Compound; System; Method; Remark; log10 of that cell's dilute-gas permeability in mol/(m s Pa) at 25 °C; log10 of that cell's dilute-gas permeability in mol/(m s Pa) at 200 °C; log10 of that cell's dilute-gas permeability in mol/(m s Pa) at 400 °C
a-Al2O3; one H2 molecule, at the bottleneck of one cell, in a ring of 6 Al and 6 O atoms, centered 1.62 Å from the nearest atom of the unperturbed glass, shortest contact H–Al 1.91 Å; transition-state theory on r2SCAN+rVV10; "not checked against measurements; a learned potential made the glass; uncertain by an order of magnitude or more; a real film may be far more permeable"; -61.3; -43.7; -34.8